DFT results

Crystal & Symmetry & Case & Theory & Remark & Result \\
\hline
OH-terminated amorphous SiO$_2$ (4.1 OH nm⁻²) & - & band of the Si-C stretch of C bonded to two C and Si (mixed with the C-C stretch of CH bonded to two C; bend of CH bonded to two C; one mode per cell) at the reacting site after the step O-H* + SiPh(OMe)3 → O-SiPh(OMe)2* + MeOH, computational cell 1.5 nm² in area & PBEsol & not checked against measurements; one small patch, and a learned potential made the glass; the product may have lower forms & infrared intensity (per cell, field normal to the surface) 1.1 km/mol \\
c-silicon & - & sulfur on a lattice site, charge +1, spin 1/2, about Td symmetry, nucleus: Si with 3 Si at 2.34 Å and 1 S at 2.44 Å, with the most spin, mean of 4 alike & PBEsol on HSE06 geometries & - & net spin on the atom (in its Voronoi cell) 0.093 electrons \\
the aqueous equilibrium [Fe(CN)2(H2O)4]⁺ + CN⁻ ⇌ [Fe(CN)3(H2O)3] + H2O & - & ligand, in any protonation state: cyanide & PBE0-D3(BJ)/SMD//B3LYP-D4 with no outer waters & the same calculation in ωB97M-V/SMD missed its lab check; the method's mean absolute error on like measurements is 10.0 log units & log10 of the binding constant at 25 °C 20.1 \\
β-ZrF4(100) & - & ligand transfer F* + SiCl4 → Cl* + SiFCl3, which hands Cl to a top Zr atom (originally bonded to 6 F; already with 1 Cl in place of as many F), 1.54 nm² cell & ωB97M-V//r2SCAN+rVV10 & r2SCAN+rVV10 missed its lab check on barriers & activation barrier (from the adsorbed state) 0.88 eV; transition-state energy (relative to the separated reactants) 0.30 eV; reverse barrier (from the adsorbed products) 0.83 eV; overall barrier (largest rise from any state to a later one, desorption included) 0.88 eV \\
CuAu-I ordered In$_{0.5}$Ga$_{0.5}$As & P-4m2, tetragonal & substitutional tellurium impurity at the arsenic site neighboring a vacant indium site, alloy with ordered site occupancies, energetically preferred defect structure taken separately for each charge & HSE06 & the spin is unsure; not checked against measurements & relaxation volume (charge 0) -11.4 Å³; slope of the formation energy with tensile biaxial strain in the (001) plane (charge 0) 123 meV/%; slope of the formation energy with tensile strain under uniaxial stress along [100] of the tetragonal cell (charge 0, minimum over orientations) 49 meV/%; slope of the formation energy with tensile strain under uniaxial stress along [100] of the tetragonal cell (charge 0, maximum over orientations) 71 meV/% \\
an O vacancy with added 2 H near the interface of amorphous ZrO2 on amorphous SiO2 & - & 1.2 Å into the amorphous ZrO2 from interface 1 & TASK & one site in one model; a metastable level in HSE06; the same calculation in HSE06 missed its lab check & transition level above valence band of amorphous ZrO2 (+2/+1) 3.85 eV; transition level above valence band of amorphous ZrO2 (+1/0) 1.93 eV \\
amorphous gallium zinc oxide with an atomic Ga:Zn ratio of 5:1 & - & O atom (bonded to 3 Ga at 1.84 to 1.97 Å), no defects, quench #7 & LAK on r2SCAN geometries & such values missed their lab check; a learned potential made the glass & quadrupole coupling C_Q of ¹⁷O 5.58 MHz \\
Al(N(CH$_3$)$_2$)Cl$_2$ adsorbed at the Al/Ru-terminated (110) face of RuAl & - & - & detailed balance with unit sticking on r2SCAN+rVV10//rev-vdW-DF2 & the same calculation in rev-vdW-DF2 missed its lab check on binding energies; the slab's lower magnetic state isn't used & log10 of the desorption rate constant in s⁻¹ (200 °C) -13.8; log10 of the desorption rate constant in s⁻¹ (300 °C) -8.2; log10 of the desorption rate constant in s⁻¹ (400 °C) -4.3 \\
monoclinic hafnium oxide & P2$_1$/c, monoclinic & substitutional strontium impurity at the hafnium site, charge -1, spin 1/2, about C1 symmetry, nucleus: Sr with 7 O at 2.28 to 2.48 Å, part of the defect, 2.38 Å from the atom with the most spin & HSE06 & this charge is never the stable one; the isotropic part lacks core polarization & principal ⁸⁷Sr hyperfine value (smallest in size) -11.4 MHz; principal ⁸⁷Sr hyperfine value (middle in size) -11.4 MHz; principal ⁸⁷Sr hyperfine value (largest in size) -28.0 MHz \\
hexagonal gallium nitride & - & substitutional tin impurity at the gallium site neighboring a fluorine interstitial defect, lowest formation energy configuration for each q & DD-r2SCAN & not checked against measurements & relaxation volume (charge +1, Fermi level at the valence band top) 16.9 Å³; relaxation volume (charge +1, Fermi level at the conduction band bottom) 22.9 Å³; slope of the formation energy with tensile biaxial strain in the (001) plane (charge +1, Fermi level at the valence band top) -272 meV/%; slope of the formation energy with tensile strain under uniaxial stress along [100] (charge +1, Fermi level at the valence band top, minimum over orientations) -107 meV/%; slope of the formation energy with tensile strain under uniaxial stress along [100] (charge +1, Fermi level at the valence band top, maximum over orientations) -83 meV/% \\
bare, unpassivated (-111) surface of the monoclinic polymorph of ZrO$_2$ & - & surface Zr atom (bonded to 6 O, and to S of the adsorbate; 1.1 Å below the adsorbate-free surface's top heavy atom) beside intact adsorbed H2S, surface concentration Γ = 0.75 nm⁻² & HSE06 ΔSCF on r2SCAN+rVV10 geometries & its lab check passed, but had no case like this; at best metastable, as a reacted form is lower; less sure for a transition metal in a compound & core-level Zr 3d5/2 binding-energy shift (relative to the substrate's own line) 0.17 eV \\
2H-aluminum nitride & - & substitutional tantalum impurity at the aluminum site, N↑ − N↓ equivalent to 2 μB at q = 0 and 3 μB at q = -1 & DD-r2SCAN & the carrier changes its orbital on the way; such barriers missed their lab check, and real ones can be far lower & Marcus capture barrier (electron capture at charge 0) 0.00 eV \\
Ir(CO)$_3$ adsorbed on CH$_3$C-precovered Ir(111) with 6.2 CH$_3$C per nm² & - & slab area 1.61 × 10⁻¹⁴ cm² per cell & rev-vdW-DF2 & this method missed its lab check on clean surfaces; the clean surface's cell may differ in width & change in adsorption energy from the clean surface (positive if weaker) 0.71 eV \\
niobium & Im-3m, cubic & under (110)[001] shear, all other stress components relaxed & PBEsol & the same calculation in r2SCAN missed its lab check; in r2SCAN an instability sets in before the peak & ideal shear strength (first peak of the true stress) 17.1 GPa \\
slab model of the orthorhombic Pca21 Hf$_{0.5}$Zr$_{0.5}$O$_2$ (001) surface (free-standing, 6 cation layers) & - & c as polar axis, alternating Hf and Zr planes, 1×2 cell, positive face terminated by 2 OH⁻ and negative face by 2 H⁺, 2 Sc for Hf with 1 O vacancy per cell of 53 Å², dopants in the mid-slab layers & LDA on r2SCAN+rVV10 geometries & not checked against measurements; includes a rearrangement of a face; sensitive to the arrangement of H; its sign can depend on which middle layer the dopants took & change on doping in the vacuum-level step (polarization's positive face minus polarization's negative face) -1.20 eV \\
cadmium-doped InAlP$_2$ (P-4m2) containing 6.8×10²⁰ cm⁻³ of substitutional Cd_In (6.25% of that sublattice) & - & long-range-ordered alloy, regularly spaced neutral dopants, constrained to the pristine r2SCAN cell, no SO coupling & r²SCAN & the same calculation in HSE06 missed its lab check & calculated change in the band gap on doping (between the host-like band edges) -0.029 eV \\
Al2O3 on Al0.25Ga0.75N(0001) & - & O atom (bonded to 2 Al at 1.77 Å and 1 Ga at 2.01 Å; 2.3 Å from the defect's centre; 0.9 Å into the amorphous Al2O3 from the interface at the Ga face (0001) of Al0.25Ga0.75N) at interstitial H (charge -1; 0.3 Å into the amorphous Al2O3 from the interface at the Ga face (0001) of Al0.25Ga0.75N) in a stack & PBEsol ΔSCF on HSE06 geometries & atoms' shifts narrowly missed their lab check; one small model of the interface; the glass has partly ordered & core-level O 1s binding-energy shift (relative to the same atom without the defect) -1.02 eV; initial-state part of the O 1s shift (relative to the same atom without the defect) -1.11 eV; final-state (screening) part of the O 1s shift (relative to the same atom without the defect) 0.09 eV \\
near-interface C dangling bond (Si3 backbonds) + NH$_2$, SiO$_2$ on polar 4H-SiC & - & 1.0 Å deep in 4H-SiC, interface 2, C-face (000-1) 4H-SiC/SiO$_2$ & HSE06 & one site in one model; its depth differs with its charge & net spin moment (charge state 0) 0.00 μB \\
extra O atom at an interstitial site near the amorphous La$_2$O$_3$/amorphous SiO$_2$ interface & - & amorphous La$_2$O$_3$ side of interface 1, depth 4.4 Å, bound to 2 La and 1 Si in the +2 charge state, 2 La and 1 Si in the -2 state & HSE06 & one site in one model; a metastable level; includes a wider rearrangement of the stack; the defect moves or rebonds away from this site; not converged with the cell's size; its depth differs with its charge; this method missed its lab check; includes rebonding & mass-weighted displacement ΔQ between the charge states (+2/+1) 11.2 amu^½ Å \\
ordered Hf$_{0.5}$Zr$_{0.5}$O$_2$ & Pc, monoclinic & substitutional lanthanum impurity at the zirconium site neighboring a substitutional silicon impurity at the hafnium site, polar orthorhombic phase, Hf and Zr in alternate (001) planes, charge 0, spin 1/2, about C1 symmetry, nucleus: Hf with 7 O at 1.99 to 2.25 Å, 1.99 Å from the atom with the most spin & HSE06 & a lower, rearranged state exists & net spin on the atom (in its Voronoi cell) -0.016 electrons; net s spin on the atom (in its PAW sphere) -0.001 electrons; net p spin on the atom (in its PAW sphere) -0.001 electrons; net d spin on the atom (in its PAW sphere) -0.015 electrons \\
V_O–H complex near the interface of Al$_2$O$_3$ with As-terminated In$_{0.5}$Ga$_{0.5}$As(001) & - & 1.8 Å into amorphous Al$_2$O$_3$ from interface 1, the upper As-terminated In$_{0.5}$Ga$_{0.5}$As(001) face against Al$_2$O$_3$ & r²SCAN & one site in one model; the carrier is trapped on other atoms nearby; not checked against measurements & binding energy (positive if bound) relative to a free H atom (charge +1 before and after) 3.30 eV \\
F⁻-assisted Ge–Si bond oxidation by H$_2$O$_2$ in water for the GeH$_3$-SiH$_3$ cluster model of SiGe & - & 3 extra explicit H2O, preassociated etchant at 1 mol/L, multistep oxidation & ωB97M-V/SMD//B3LYP-D4 & this method missed its lab check; no saddle was found, so a constrained structure stands in for it & Gibbs energy of the second transition state relative to the separated reactants (Ge-Si breaks, 25 °C) 55.8 kJ/mol \\
Ta(CH$_3$)$_2$(NH$_2$)Cl$_2$* dissociation into Ta(CH$_3$)$_2$Cl$_2$* + NH$_2$* on the nitrogen-terminated (10-11) surface of ε-TaN & - & - & harmonic transition-state theory on optB88-vdW//rev-vdW-DF2 & the same calculation in rev-vdW-DF2 missed its lab check on barriers; a bond is so stretched that an adsorbate may be little more than its pieces & log10 of the forward rate constant in s⁻¹ (200 °C) 10.7; log10 of the forward rate constant in s⁻¹ (300 °C) 11.1; log10 of the forward rate constant in s⁻¹ (400 °C) 11.5 \\
alpha-alumina & - & tantalum interstitial defect, N↑ − N↓ equivalent to 2 μB at q = +1 and 1 μB at q = 0 & HSE06 & such barriers missed their lab check, and real ones can be far lower & classical capture barrier from the configuration-coordinate curves (electron capture at charge +1) 0.01 eV; Marcus capture barrier (electron capture at charge +1) 0.03 eV \\
near-interface V_O plus F for SiO$_2$ on Si(001) (interface model 3) & - & 5.6 angstroms inside the SiO$_2$ (amorphous) from interface 1 & HSE06 & one site in one model; not checked against measurements & passivation reaction energy (negative if exothermic) exchanging atoms with F2 molecules (Fermi level at mid-gap of Si) -4.06 eV; passivation reaction energy (negative if exothermic) from HF, releasing 1/2 H2 (Fermi level at mid-gap of Si) -1.15 eV \\
4H-silicon carbide & P6$_3$mc, hexagonal & substitutional tantalum impurity at the carbon site, tantalum shifted off the quasicubic carbon position in the 4H phase, net charge +2, 1 unpaired electron, scattering by free carriers omitted, mean over crystal directions & r2SCAN + T-matrix and Boltzmann transport & this method missed its lab check on dopants that give free carriers; the defect's scattering is probably a little low; leaves out scattering by the defect's spin or reorientation & threshold defect concentration (lowering the lattice thermal conductivity at 300 K by 10%) 8.9e+17 cm⁻³; threshold defect concentration (lowering the lattice thermal conductivity at 300 K by 50%) 1.6e+19 cm⁻³ \\
H-decorated O vacancy near the interface of amorphous HfO$_2$ on amorphous Al$_2$O$_3$ & - & 0.1 angstroms inside the Al$_2$O$_3$ (amorphous) from interface 1 & r²SCAN & one site in one model; the defect moves or rebonds away from this site; a lower structure may be missing; the passivant doesn't stay bonded at the defect; its depth differs with its charge; not checked against measurements & binding energy (positive if bound) relative to a free H atom (Fermi level at the VBM of amorphous HfO2) 4.48 eV; binding energy (positive if bound) relative to a free H atom (Fermi level at mid-gap of amorphous HfO2) 2.26 eV \\
amorphous indium zinc oxide with an atomic In:Zn ratio of 1:2 & - & O atom (bonded to 4 Zn; 3.92 Å from the defect) at an O vacancy (charge +2; the missing O was bonded to 1 In and 3 Zn; nearest metals Zn at 1.9 Å, Zn at 2.3 Å, In at 2.3 Å, Zn at 2.6 Å and Zn at 2.9 Å) & r²SCAN & such values missed their lab check; a learned potential made the glass & quadrupole coupling C_Q of ¹⁷O 1.28 MHz; field-gradient asymmetry η 0.35 \\
reaction dmap* → CH3N(CH2)CH2CH(CH3)O* + H* on Al/Cu-terminated θ-CuAl2(101) & - & dmap: 1-dimethylamino-2-propoxide & optB88-vdW//rev-vdW-DF2 & not checked against measurements; the surface itself rearranges & reaction energy (each species adsorbed separately) 0.52 eV \\
hydroxylated rutile SnO$_2$(110) with 4.7 on-top OH and 4.7 bridging OH per square nanometre & - & reaction O-H* + Ti(NMe2)4 → O-Ti(NMe2)3* + HNMe2 (first ligand exchange), slab model with a 1.29 nm² lateral cell & r2SCAN+rVV10 & charge probably enters the slab's conduction band, so it's sensitive to the k-mesh and method; sensitive to the slab's thickness & zero-point correction to the adsorption energy before reaction 0.02 eV \\
AlSb & F-43m & La on Al's site, neutral, La relaxed off the site, like an interstitial beside a vacancy, 1e20 defects/cm³ & PBEsol (partly with r2SCAN force constants) + T-matrix and Boltzmann transport & the same calculation in r2SCAN missed its lab check & lattice thermal conductivity at 300 K (with only the defect's mass change) 23.7 W/(m K); lattice thermal conductivity at 300 K (with only the defect's force-constant change) 14.0 W/(m K) \\
cyclo[CH(SiI$_3$)CHCHCHCH] on ZrSi$_2$(021) with Si termination (cell axes ordered c < a < b) & - & - & rev-vdW-DF2 & this method missed its lab check on binding energies & harmonic free energy of adsorption at 10 Pa (200 °C) -0.14 eV; harmonic free energy of adsorption at 10 Pa (300 °C) 0.19 eV; harmonic free energy of adsorption at 10 Pa (400 °C) 0.51 eV \\